{"formula": "Heusler YAu2In", "sg": "Fm-3m", "case": "(110) surface, 9.7 Å film", "xc": "v2-sregTM", "calculated band gap Eg [eV]": 0.00}
{"formula": "Ge₅SSe₃Te(11-20) surface", "sg": "R3m, no. 160", "case": "5.9 Å film", "xc": "HSE06", "calculated band gap Eg [eV]": 1.27}
{"formula": "EuCdPb(11-20) surface", "sg": "P6₃mc, no. 186", "case": "5.0 Å film", "xc": "HSEsol", "remark": "doubtful", "calculated band gap Eg [eV]": 0.34}
{"formula": "MgRh2In", "sg": "Fm-3m", "xc": "HSE06", "calculated band gap Eg [eV]": 0.00}
{"formula": "Ag₄TiSiTe₆", "sg": "Cm, no. 8", "xc": "HSE06", "calculated band gap Eg [eV]": 0.81}
{"formula": "LaFeAl₄(001) surface", "sg": "Pmma, no. 51", "case": "13.8 Å film", "xc": "HSE06", "calculated band gap Eg [eV]": 0.00}
{"formula": "RbCuO₂", "sg": "C2/c, no. 15", "xc": "HSE06", "calculated band gap Eg [eV]": 3.11}
{"formula": "CuP₄(010) surface", "sg": "P2₁/c, no. 14", "case": "7.3 Å film", "xc": "HISS", "calculated band gap Eg [eV]": 0.00}